First-principles data

According to r2SCAN+rVV10 on rev-vdW-DF2 geometries, an ordered monolayer of the phosphonic acid C6H2F5O3P (R-PO(OH)2 → RPO3H* + ½ H2, R = pentafluorophenyl) on bare Al(111) (4.15 molecules per nm², 2 per cell) (remark: this kind of calculation missed its lab check; such changes were mostly too negative; a thicker slab binds a little more weakly) has a ΔWF upon coating of -0.43 eV.
At the RPBE on r2SCAN geometries level, vacancy-mediated migration of Ta in intermetallic Mo3Al in Pm-3n (on Mo's site, paired with a vacancy of Mo) (remark: not checked against measurements) shows a solute–vacancy binding energy (positive = attractive) of 0.17 eV.
At the RPBE//rev-vdW-DF2 level, the reaction HF* → F* + H* on Si-terminated MnP-type RhSi(011) (axes b < a < c) precovered with 17.7 F per nm² (1.58 nm² cell) (remark: the layer has a lower arrangement that the search missed; the surface itself rearranges; the layer rearranges into a lower form than its reference; may include a further rebuilding of the surface; the clean surface was searched harder than the layer; only an estimate, as no saddle converged; a reactant or product has no intact minimum) shows an ETS(covered) − ETS(clean), both relative to the gas phase of 1.40 eV.
At the r2SCAN on r2SCAN+rVV10 geometries level, a surface O atom (bonded to Si, and to Si of the adsorbate; level with the adsorbate-free surface's top heavy atom) beside the adsorbed product of the step O-H* + SiH2(NEt2)2 → O-SiH2(NEt2)* + HNEt2 on Si(100)-(2×1):H,OH with one of each on every dimer and all OH along the same edge of the row (coverage 0.85 per nm²) (remark: the surface is metastable, as it has a lower form; the product may have lower forms) shows a Q_Bader of O (ground state) of -1.64 e and a net Bader charge of the core-ionized oxygen atom, core-hole charge included of -0.95 e.
According to DFT-r2SCAN, an In atom (with a share of the trapped electrons; neighbours O at 2.05, 2.21 and 2.22 Å; nearest metal Zn at 2.71 Å; 3.73 Å from the defect) at interstitial H (charge -1; as a hydroxyl; nearest metals In at 2.7 Å, Zn at 2.7 Å, Zn at 2.7 Å, Ga at 2.9 Å and Zn at 3.0 Å) in a-In–Ga–Zn–O with cation ratio In:Ga:Zn = 2:1:2 (remark: such values missed their lab check, which had only other elements; a learned potential made the glass; metals trap two of the electrons, and in HSE06 such forms are almost never as stable as charge +1; includes a lasting rearrangement of the glass) has a ¹¹⁵In quadrupole coupling C_Q (eQV_zz/h) of -419 MHz and an asymmetry ηQ of the quadrupole coupling tensor of 0.39.
At the r2SCAN+rVV10 level, the ligand transfer F* + SiBr(CH3)3 → Br* + SiF(CH3)3, which hands Br to a top La atom (originally bonded to 9 F) on LaF3(0001) surface (1.33 nm² cell) shows a ZPVE correction to the activation barrier from the adsorbed state of 0.02 eV, a ΔZPE‡ (separated reactants → TS) of 0.05 eV, a ZPE correction to E_ads before reaction of 0.03 eV and a zero-point correction to ΔEr, non-interacting reactants to non-interacting products of 0.01 eV.
According to CCSD(T)//ωB97X-D3(BJ), the gas-phase dissociative ionization e⁻ + SnMe2(NMe2) → SnMe2⁺ + NMe2 + 2 e⁻ (remark: not checked against measurements) has a thermochemical reaction threshold ΔE(0 K) of 9.39 eV.
According to ωB97X-D3(BJ), the prereaction complex for the ligand exchange InF3(g) + SiH2Cl2(g) → InHF2(g) + SiHCl2F(g) (singlet) has a S_rel (298 K, 1 bar, separated reactants as zero) of -147.4 J/(mol K), a d(In–Cl) of the additional bond between the reactants of 2.56 Å, an order of the additional indium-chlorine bond between the two reacting species from Mayer analysis of 0.38 and an overall charge on the first reactant's atoms by Hirshfeld (stockholder) partitioning of -0.17 e.
At the ωB97M-V/SMD//B3LYP-D4 level, the aqueous cleavage of the Si-N bond of Si(OH)3-NHSi(OH)3 (a cluster model of silicon nitride) by HO2⁻ (keeping its O-O bond) (3 further explicit waters, etchant at 1 mol/L, associative path) (remark: this method missed its lab check; ωB97M-V's Si-N barriers are far below those from measured etch rates) shows an in vacuo electronic energy contribution to the free energy of activation at 25 °C of 40.4 kJ/mol, a contribution of implicit solvation to the free energy of activation at 25 °C of 9.9 kJ/mol, a ΔZPVE term in ΔG‡ (25 °C) of -4.6 kJ/mol, a thermal enthalpy contribution to the Gibbs free energy of activation at 25 °C of -3.1 kJ/mol and a −TΔ‡S (25 °C) of 6.7 kJ/mol.
According to rev-vdW-DF2, SiH(CH3)3 adsorbed on Mo(110) with a precoverage of 7.1 CH3 nm⁻² (1.12 nm² cell) has a sum of net atomic Bader charges over the adsorbate of -0.02 e, a change in work function due to adsorption of 0.07 eV and a top harmonic vibrational frequency of the adsorbed species of 3014 cm⁻¹.
According to ωB97X-D3(BJ), the transition state of the gas-phase protolysis WHCp2(OH) + H2O → WCp2(OH)2 + H2 (singlet path) has a d(H–H) of the forming bond of 0.89 Å and a Mayer bond order (MBO) of the H–H bond being formed of 0.50.
According to DFT-PBEsol, rutile TiO2 with 1 Mg for Ti and 1 W for Ti in 16 formula units (lowest arrangement found, stress-free, space group Fmm2, the ideal rutile cell's axes a ≤ b) (remark: the same calculation in PBEsol on the r2SCAN+rVV10 structure missed its lab check) has a high-frequency dielectric constant along a of 7.01, an ε∞ (E ∥ b) of 7.01 and an optical dielectric constant along the c axis of 8.21.
According to r2SCAN+rVV10, a free-standing (011) film of 8 cation layers cut from non-polar orthorhombic (Pbcn) Hf0.5Zr0.5O2 (indexed on a 4.9 × 5.7 × 5.2 Å cell, Hf and Zr in alternate planes, with 3 H2O taken up on each face per 38 Å² cell) (remark: not checked against measurements; sensitive to the arrangement of H) has a vertical distance from cation layer 7 to cation layer 8, counted from the face where the vacuum level is higher of 1.917 Å.
According to LC-ωPBE-D3(BJ)/SMD//B3LYP-D4, the oxidation of the In–P bond in the InP cluster model In(OH)2(H2O)-PH2 by H2O2 in aqueous solution (2 further explicit waters, etchant at 1 mol/L, multistep oxidation) (remark: this method missed its lab check; the change with temperature is unreliable; B3LYP-D4 and ωB97M-V disagree, so the saddle may be misplaced; the metal has fewer neighbors than in many solids, so may react far more easily than its film; the metal may hold too few waters; ωB97M-V's barriers on metals are below measured ones) has a base-10 logarithm of the per-bond Eyring rate in s⁻¹ at 80 °C and an etchant concentration of 1 mol L⁻¹ of -7.7.
According to r2SCAN on r2SCAN+rVV10 geometries, the adsorbed product of the step O-SiMe(OMe)2* + H2O → O-SiMe(OH)(OMe)* + MeOH (earlier: SiMe(OMe)3 binds at O-H and loses OMe as MeOH) on a-SiO2 (4.1 OH/nm²) (coverage 0.69 per nm²) (remark: one small patch, and a learned potential made the glass; the surface is metastable, as it has a lower form; the product may have lower forms) has an adsorption-induced vacuum level shift ΔE_vac (relative to the surface without adsorbate) of 0.03 eV.
At the DFT-HSE06 level, a Ge dangling bond (backed by two Ge and one Si) with added NH2 near the interface of SiO2 on relaxed Si0.25Ge0.75(001) (0.5 Å into the Si0.25Ge0.75 from interface 2) (remark: one site in one model; shallow levels aren't counted; a lower structure may be missing) shows an equilibrium defect charge state across the full band gap of Si0.25Ge0.75 of 0.00 e.
At the DFT-r2SCAN level, a Ga atom (neighbours O at 1.84, 1.85 and 1.85 Å; nearest metal Ga at 3.14 Å; 1.63 Å from the defect) with the most spin in its sphere at an O vacancy (charge +1; the missing O was bonded to 1 In and 2 Ga; nearest metals Ga at 1.6 Å, In at 1.8 Å, Ga at 2.6 Å, Ga at 3.3 Å and In at 3.4 Å) in amorphous InGaO_x (In/Ga = 1/2) (remark: not checked against measurements; a learned potential made the glass; this method's Ga and In couplings were 30 to 70% too small in two measured radicals; the isotropic part lacks core polarization; this form is never the stable one in HSE06) shows a Ga-69 isotropic HFCC of 1440 MHz, a ⁶⁹Ga hyperfine tensor principal component with the smallest absolute value of 1375 MHz, a ⁶⁹Ga hyperfine principal value (intermediate in magnitude) of 1376 MHz and a gallium-69 principal hyperfine parameter A of largest magnitude of 1569 MHz.
According to DFT-r2SCAN, an O atom (bonded to 3 In and 1 Zn; 3.06 Å from the defect) at an O vacancy holding one H (charge -1; as H on metal; the missing O was bonded to 2 In and 2 Zn; nearest metals In at 2.2 Å, In at 2.3 Å, Zn at 2.4 Å, Ga at 2.9 Å and Zn at 3.0 Å) in amorphous In-Ga-Zn oxide (In:Ga:Zn = 2:1:3) (remark: not checked against measurements; a learned potential made the glass; it may ionize in a larger cell; metals trap two of the electrons, and in HSE06 such forms are almost never as stable as charge +1; without the cell's charged background, about 0.2 eV higher per unit of positive charge; with the core hole its sign may differ) has an O 1s binding energy shift in the initial-state approximation, relative to the O mean in the pristine film of -0.06 eV and an initial-state contribution to the O 1s binding energy shift, referenced to the same atom with no defect present of -0.01 eV.
At the rev-vdW-DF2 level, gaseous Co(C17H23)2 (C17H23 has SMILES CC(C)(C)c1c[c-](C(C)(C)C)c2ccccc12) (from the crystal with space group P21/c, 4 formula units per primitive cell) shows a dipole moment μ of 1.03 D and an average Co–C bond length of 2.146 Å.
According to PBEsol on HSE06 geometries, Rh_In in bixbyite indium oxide in Ia-3 (charge +1, spin 1/2, on the In site with 6 O at a mean 2.18 Å, about Ci symmetry, nucleus: O with 1 Rh at 2.00 Å and 3 In at 2.21 to 2.28 Å, 2.0 Å from the atom with the most spin, mean of 2 alike) has an a_iso(¹⁷O) of -1.95 MHz, an axial component of the ¹⁷O hyperfine tensor, (A∥ − A_iso)/2 of -7.16 MHz, a CQ(¹⁷O) of -3.92 MHz and a net unpaired spin inside the atomic Voronoi polyhedron of 0.044 electrons.
At the r2SCAN on r2SCAN+rVV10 geometries level, the reaction Hf-O + H2 → Hf-H + H-O of one molecule with one Hf-O bond in amorphous Hf2Si2O5N2 (mean over 3 typical bonds) (remark: the same calculation in r2SCAN+rVV10 missed its lab check on reaction energies; a learned potential made the glass; the search is unsure in glasses with a metal; at some sites the attacked bond doesn't fully break; at some sites the search may have missed a lower form) shows a ΔE_rxn (vs. free molecule + empty glass, negative = favourable) of 1.88 eV.
According to DFT-r2SCAN, an extra Ni atom in borophosphosilicate glass with three B and two P to 14 Si (charge +2, mean over cells' lowest sites) (remark: the glass is a bond-switching model) has a net Bader charge of Ni of 1.40 e and a N↑ − N↓ of 2 Bohr magnetons.
At the DFT-r2SCAN level, the Al-Mo pair (Al on Cu's site and Mo on Cu's site) in Cu in Fm-3m (108-site supercell, 4.42 Å apart, on lattice sites 4.37 Å apart, sharing 2 host neighbours) shows a V_rel(pair) − ΣV_rel(isolated defects) of -0.1 Å^3, a largest displacement among the host lattice atoms of 0.05 Å, an Al Bader charge of 1.76 e, a shortest Al-Cu interatomic distance of 2.53 Å, an off-center displacement of Al of 0.03 Å and a Mo Bader charge of 0.54 e.
According to PBEsol ΔSCF on r2SCAN+rVV10 geometries, a C atom (in C5MoO5; bonded to O and Mo, and to 2 Co of the surface) of the adsorbed product of the step Mo(CO)6 → Mo(CO)5* + CO* on clean Co(0001) surface (coverage 1.19 per nm²) (remark: not checked against measurements; the product may have lower forms) has a C 1s core-level shift (work function of the adsorbate-free surface added) with respect to C bound to O and Mo in gaseous molybdenum hexacarbonyl of -2.67 eV.
According to r2SCAN+rVV10, ethanoic acid adsorbed on an uncovered gold (111) surface (coverage 0.86 per nm², intact) (remark: this method missed its lab check; the real surface's reconstruction is left out) has an adsorption energy (negative if bound) of -0.52 eV.
At the r2SCAN+rVV10 level, a P atom (bonded to 3 Cl, and to Ti of the surface) of intact adsorbed PCl3 on bare C54-TiSi2(001) (coverage 0.64 per nm²) (remark: the thin slab distorts; the surface is metastable, as it has a lower form; at best metastable, as a reacted form is lower) shows a shortest P–Cl bond length of 2.07 Å, a largest bond length d(P–Cl) of 2.09 Å, an interatomic distance of the P-Ti bond (adsorbate to substrate) of 2.45 Å and a height z (z = 0 at the top heavy atom of the adsorbate-free surface) of 2.4 Å.
At the DFT-r2SCAN level, the C_N-B_N associate in hexagonal boron nitride (at the measured lattice, charge -1) (remark: such values missed their lab check, which had only other elements) shows an initial-state ΔBE(B 1s) vs. defect-free crystal (single atom at r = 3.7 Å from defect center) of -1.28 eV and an initial-state ΔBE(B 1s) vs. defect-free crystal (single atom at r = 4.0 Å from defect center) of -0.61 eV.
At the r2SCAN on r2SCAN+rVV10 geometries level, a Cr atom (in C5CrO5; bonded to 5 C, and to N of the surface) of the adsorbed product of the step Cr(CO)6 → Cr(CO)5* + CO on (0001) face of beta-Si3N4 bearing 6.0 NH2 and 6.0 NH species per square nanometre (coverage 0.67 per nm²) (remark: the product may have lower forms) shows a Q_Bader of Cr (ground state) of 1.24 e, a net Bader charge of the core-ionized chromium atom, core-hole charge included of 1.04 e and a number of electrons gained by the adsorbate on core-hole formation from Bader analysis, which overestimates the charge transfer of 0.17.
According to RPBE//rev-vdW-DF2, CH3CHCH2(ads) → CH3CCH2(ads) + H(ads) on Al/Cu-terminated η2-CuAl(001) in the b < c < a axis setting has an activation energy (Ea) relative to the adsorbed reactant state of 1.29 eV and an ETS relative to the gas-phase reactant of 0.72 eV.
At the DFT-HSE06 level, the Mg_Zr-Cl_O associate in baddeleyite (zirconia) (charge 0, spin 1/2, on the O site with 3 Zr at a mean 2.09 Å, about C1 symmetry, nucleus: O with 2 Zr at 2.14 to 2.15 Å and 1 Mg at 2.33 Å, with the most spin) (remark: this charge is never the stable one) shows a Np↑ − Np↓ in the atom's PAW sphere of 0.639 electrons.
According to transition-state theory with Eckart tunneling on ωB97M-V//ωB97X-D3(BJ), the gas-phase oxidative addition Ir(EtCp)(CO) + CH3OH → IrH(CH3O)(EtCp)(CO) (remark: this method missed its lab check on rates; needs a change of spin, so may be far slower; overstated, as the saddle lies below the reactants; may be far slower at low pressure; a path in another spin may be far faster; strong spin-orbit coupling is left out) has a common logarithm of the limiting high-pressure second-order rate constant in cm³/(molecule·s) at 100 °C via the singlet pathway of -10.9, a common logarithm of the limiting high-pressure second-order rate constant in cm³/(molecule·s) at 200 °C via the singlet pathway of -11.9, a common logarithm of the limiting high-pressure second-order rate constant in cm³/(molecule·s) at 300 °C via the singlet pathway of -12.5 and a common logarithm of the limiting high-pressure second-order rate constant in cm³/(molecule·s) at 400 °C via the singlet pathway of -12.9.
At the HSE06-D3(BJ)//r2SCAN+rVV10 level, the reaction H2S(g) → SH* + H* (dissociative adsorption) at the two atoms of one dimer (bare As and bare As) on clean InAs(001)-(2×4)β2 (the dimer is a top one, 2.96 nm² cell) (remark: not checked against measurements) shows a ΔE_ads before reaction (negative if bound) of -0.76 eV and a product energy referenced to the separated reactants of 0.10 eV.